Computed values

## ordered Mg<sub>0.25</sub>Zn<sub>0.75</sub>Se (P-43m, #215)
vdW-DF3-opt2 results
formation energy: -0.81 eV/atom